Simulation summary

formula & symmetry & system & theory & average DOS within approximately ±0.2 eV of the Fermi level [states/eV per atom] \\
\hline
AgTiZr & - & (100)-oriented film, roughly 9 angstroms thick & DFT (r2SCAN) & 1.011 \\
CaRh2Ge2 & P4/nmm & (100) surface, 8.4 Å film & DFT (LDA) & 0.441 \\
Al2Ru3Ti & - & (010)-oriented film, ~13 Å thick ({110} of the parent cubic lattice) & DFT (LDA) & 0.799 \\
AgPdF4(100) slab & C2/m, no. 12 & 14.3 Å thick layer & DFT-PBEsol & 0.393 \\